{"formula": "Na3SnSi3O9F", "sg": "C2/m, No. 12", "case": "n-type carriers", "xc": "HSE06 with spin–orbit coupling", "Seebeck coefficient at 600 K (doping 1e+18 per cm³) [μV/K]": -498, "Seebeck coefficient at 600 K (doping 1e+19 per cm³) [μV/K]": -303, "Seebeck coefficient at 600 K (doping 1e+20 per cm³) [μV/K]": -127}